The (11-20) surface of PtAg3Cu4 in R3m (6.8 Å film) was studied in DFT-PBEsol, where its ⟨dNN⟩ equals 2.540 Å, its film thickness measured between the outermost atomic centers equals 5.888 Å and its minimum nearest-neighbour distance equals 2.364 Å.
A (11-20) slab of Pb2SnCd2S5 in #160 (6.0 Å thin film) was studied in DFT-PBEsol, where its E_surf equals 0.50 J m⁻².
A (11-20) slab of ScAuGe in #186 (4.3 Å thin film) was studied in rev-vdW-DF2 (remark: doubtful: it includes the strain energy of another functional's geometry), where its E_surf equals 1.34 J m⁻².
An atomically thin sheet of MoSeTe in #186 (4 layers thick) was studied in PBE+D3(BJ), where its ⟨dNN⟩ equals 2.594 Å, its thickness between the outermost atoms equals 23.26 Å and its mean interlayer distance equals 6.588 Å.
NbB2 in Cmmm was studied in DFT-PBEsol, where its unit-cell edge length a equals 3.094 Å, its unit cell dimension b equals 5.357 Å, its cell length c equals 3.281 Å, its theoretical density equals 6.994 g/cm3, its ⟨dNN⟩ equals 1.998 Å and its average bond length from Nb to its 12 closest atoms equals 2.425 Å. As measured, NbB2 (hexagonal, P6/mmm) has a density of 6.97 g/cm³.
Mg3ZnIn2 in P-62m was studied in DFT-PBE, where its ΔEf equals -0.04 eV/atom.
Within RPBE, a (001) slab of CoCu2 in #139 (22.5 Å thin film) is found to have an electronic density of states near the Fermi level (within about 0.2 eV) of 0.847 states/eV per atom, a spin polarisation in the vicinity of the Fermi level of -61.84 % and a largest atomic spin magnetic moment of 1.684 μ_B.
A (110) slab of VTaC2 in #123 (8.7 Å thin film) was studied in DFT-r2SCAN, where its workfunction equals 3.77 eV.
Fe3Co in #65 was studied in DFT-r2SCAN (remark: doubtful: it includes the strain energy of another functional's geometry), where its ΔEf equals -0.09 eV/atom.
K4Mg4SbAs3 in #107 was studied in DFT-PBEsol, where its shear sound speed (polycrystalline) equals 2.433 km/s and its Debye temperature ΘD from the average sound velocity equals 265.2 K.
The (11-20) surface of Ge2TeSe in R3m (10.1 Å film) was studied in DFT-PBEsol, where its E_surf equals 0.39 J m⁻².
The (100) surface of ZrO2 in P42/nmc (9.1 Å film) was studied in DFT-PBEsol, where its electron affinity χ equals 2.17 eV. When ZrO2 (phase not stated) is measured, the electron affinity is 2.4 eV.